DFT results

crystal  symmetry  system  observed  functional  result
PtSeTe (10-10) surface  P-3m1  film thickness 6.8 Å  -  PBEsol  nearest-neighbor distance averaged over all atoms 2.556 Å; film thickness measured between the outermost atomic centers 5.354 Å; minimum nearest-neighbour distance 2.492 Å
In4AlGaAs6  Cm  (010) surface, 18.9 Å film  -  PBE  E_vac − E_CBM 4.1 eV
ZnSiAs2  I2_12_12_1  Vac(Zn)^0, biaxially strained by -1% in the (100) plane (ordered-cell indices), supercell of 32 atoms, chemical potentials of the pure elements  -  PBEsol  defect formation energy 2.0 eV
Ni (001) surface  Fm-3m  film thickness 5.2 Å  work function = 5.22 eV ((001) face)  PBE  electron work function 4.9 eV